Calculated properties

VNi2Al (P4/mmm, No. 123), neutral vanadium-on-Ni antisite, 32-atom cell, from the pure elements / OFR2 (remark: doubtful: it includes the strain energy of another functional's geometry) / defect formation energy: 0.85 eV
Sr3Mg4Au4 (Immm, No. 71), neutral Sr vacancy defect (14-fold site), 33-atom cell, from the pure elements / r2SCAN+SOC (remark: doubtful: it includes the strain energy of another functional's geometry) / defect formation energy: 2.98 eV